Formula; Symmetry; Case; Functional; Remark; Result
near-interfacial H_i defect in an a-SiO2/a-InGaZnO4 stack; -; distance to interface 1 = 5.7 Å, in a-SiO2, CN(O) = 1 at q = +1, CN(Si) = 1 at q = -1, EF - E_VBM(a-InGaZnO4) = 0, μ referenced to H2 molecules; r²SCAN; "one site in one model; includes a wider rearrangement of the stack; its depth differs with its charge; not checked against measurements"; formation energy (charge -1) 3.61 eV
the second intermediate in the aqueous cleavage of the Si-N bond of Si(NHSiH3)2(NH2)-NHSiH3 (a cluster model of silicon nitride) by HF with H3O⁺; -; "3 further explicit waters, etchant at 1 mol/L, its parts already together, associative path; at this point: adduct"; ωB97M-V/SMD//B3LYP-D4; -; "Si-N Wiberg bond order (bond to the leaving group) 0.53; intrinsic atomic orbital charge on the central Si 1.76 e; intrinsic atomic orbital charge on the leaving N -0.96 e; Si-F Wiberg bond order (new bond) 0.45"
gaseous GeClI3; -; name: chlorotriiodogermane; B2GP-PLYP-D3(BJ)//ωB97X-D3(BJ); "not checked against measurements; probably a little low, as the bonds to iodine come out too short"; "vertical electron affinity 1.54 eV; anion vertical detachment energy 2.99 eV"
Rh5Si3; Pbam, no. 55; r²SCAN geometry, c < a < b setting; HSE; -; "ballistic conductance per area (across the (001) plane) 0.392 ×10¹⁵ S/m²; ballistic conductance per area (across the (100) plane) 0.467 ×10¹⁵ S/m²; ballistic conductance per area (across the (010) plane) 0.322 ×10¹⁵ S/m²; ballistic conductance per area (across the (110) plane) 0.429 ×10¹⁵ S/m²; ballistic conductance per area (across the (101) plane) 0.416 ×10¹⁵ S/m²; ballistic conductance per area (across the (011) plane) 0.389 ×10¹⁵ S/m²"